Simulation summary

Calculations on MgGeAs2 [I-42d] (at 3 GPa) with DFT (PBEsol) yield a frequency of the lowest Γ-point optical mode (negative values denote imaginary frequencies) of 52.59 cm⁻¹.